DFT results

gaseous In(NH2)(NHtBu)2, name: amidobis(tert-butylamido)indium | ωB97X-D3(BJ) | Hirshfeld charge of the indium atom 0.64 e | q_Hirshfeld(NH2 ligand) -0.25 e | Hirshfeld charge on each tert-butylamido ligand -0.19 e